Computed values

WMoSb2 in P-6m2, (11-20) surface, 3.6 Å film
functional: AM05
remark: doubtful: it includes the strain energy of another functional's geometry
surface energy γ: 1.65 J m-2

In3Al2As5 in Imm2, (100) surface, 4.2 Å film
functional: PET-OMAD-S (machine-learned potential)
surface energy γ: 0.54 J m-2

SnGeO4 in Cmmm, (100) surface, 12.9 Å film
functional: PBE+D3
ionization energy: 7.85 eV

baddeleyite TiO2, (001) surface, 7.5 Å thick layer
functional: PBE
CBM depth below vacuum: 4.79 eV
lab value: TiO2 (rutile, P42/mnm): electron affinity = 3.9 eV (approximate)